DFT results

[r2SCAN] Ru impurity in the Σ5 (001) twist GB of fcc Rh, solute at its minimum-energy site, area per solute 0.72 nm²: shortest Ru-Rh distance from the solute = 2.61 Å, Bader charge of the Ru solute = 0.25 e, Hirshfeld magnetic moment of the Ru solute = 0.00 μB, Voronoi volume of the Ru solute = 13.5 Å³